Calculated properties

compound	symmetry	functional	density of states at the Fermi level [per eV per atom]
Nb3GaN	#63	r²SCAN	0.45
Ni3RhIr2	#70	r²SCAN	1.13
Mo2CoNi	#25	r²SCAN	0.68
La2Ag3Zn4Al	P-4m2	r²SCAN	0.67
Nb4WRh	P2/m	r²SCAN	0.75
NdCo4B4	#86	r²SCAN	0.42
Rb3MnSc3Te8	#166	r2SCAN+rVV10	0.24
Ta4MnCo	#97	r²SCAN	0.89
La4Ni3Au	Pmm2	r²SCAN	0.80
Zr4CN	#109	r²SCAN	0.62
PtInGa4	P21/m	r²SCAN	0.30
Sc3Ru4Sn	R-3m	r²SCAN	0.64
ZnGa	#123	r²SCAN	0.31
Mg6AgIn2	#12	r²SCAN	0.35
LaYAg4	Cmmm	r²SCAN	0.44
Ni6Rh2Pt	#12	r²SCAN	1.09
SrCu3In3	#59	r²SCAN	0.31
Ca2Ag5Ga3	#36	r²SCAN	0.37
Rb3BiU3Se8	#166	r2SCAN+rVV10	0.23
Y2PtAl3	#166	r²SCAN	0.53
Cr3Sn2Se6	#12	r²SCAN	0.32
Na2Ni(CO3)(PO4)	#1	r2SCAN+U	0.15
La2Ni9Ga	#65	r²SCAN	0.71
Ge3Te4	C2/m	r2SCAN+rVV10	0.35
Hf4AlSi	#97	r²SCAN	0.62
Ca4Au3As	I4/mmm	r²SCAN	0.45
Ta2Nb3W2	#12	r²SCAN	1.00
Mg2NiAg	#123	r²SCAN	0.43
SrBi5O9	#1	r2SCAN+rVV10	0.047
Mn2FeSi	#139	r²SCAN	0.43
Sc2TaAl9	#123	r²SCAN	0.38
WMoBeB	Amm2	r²SCAN	0.39